Compound  Space group  System  Method  Remark  γ_surf [J/m²]
V3Ag2  I4/mmm  (110) surface, 4.2 Å film  BLYP  doubtful: it includes the strain energy of another functional's geometry  1.23
(1 0 1)-oriented tetragonal YB2C2 surface  #140  t_film = 10.6 Å  DFT (PBEsol)  -  1.86
(11-20)-oriented hexagonal GaZnMg surface  #187  t_film = 8.7 Å  HSE06 hybrid DFT  doubtful: it includes the strain energy of another functional's geometry  0.78
SrCuBi  P63/mmc  (11-20) surface, 6.9 Å film  r²SCAN+D3(BJ)-ATM+SOC  -  0.91